Calculated properties

1. MoReS3Se, 2D sheet, +1.5% uniaxial strain along the shortest lattice vector: PET-OMat-S (machine-learned potential) strain energy 1.851 meV per atom, 2D uniaxial stress σ (positive in tension) 1.288 N/m